Computed values

Mo at an interstitial site in wurtzite gallium mononitride (P6_3mc) (charge +2, spin 1, about Cs symmetry, nucleus: Mo with 6 N at 2.08 to 2.43 Å and 5 Ga at 2.31 to 2.69 Å, part of the defect and with the most spin) was studied in r2SCAN on HSE06 geometries (remark: not checked against measurements), where its ⁹⁵Mo nuclear quadrupole coupling constant equals 3.65 MHz.
Within LAK on r2SCAN geometries, an O atom (bonded to 2 In and 2 Zn; 2.86 Å from the defect) at an O vacancy (charge +2; the missing O was bonded to 4 Zn; nearest metals Zn at 2.2 Å, Zn at 2.2 Å, Zn at 2.3 Å, Zn at 2.6 Å and In at 2.9 Å) in amorphous In-Zn-O with In:Zn = 1:5 (remark: such values missed their lab check; a learned potential made the glass) is found to have a ¹⁷O C_Q of 3.72 MHz.
Within RPBE on r2SCAN geometries, Sn at an interstitial site in niobium disilicide (P6_222) (remark: not checked against measurements; it pushes an atom of Si off its site) is found to have a dissolution energy of Sn, referenced to bulk Sn of 4.47 eV.
An ordered monolayer of the carboxylic acid C7HF5O2 (R-COOH → RCOO* + ½ H2, R = pentafluorophenyl) on bare Al(111) (4.15 molecules per nm², 2 per cell) was studied in r2SCAN+rVV10 on rev-vdW-DF2 geometries (remark: this kind of calculation missed its lab check; such changes were mostly too negative; a thicker slab binds a little more weakly), where its coating-induced work function change equals 0.01 eV.